DFT results

PBEsol run on BN2Sb in R3m finished: near-Fermi-level density of states (DOS, window half-width ≈ 0.2 eV) = 0.228 states/eV per atom, avg. Fermi velocity vF = 4.993 10⁵ m/s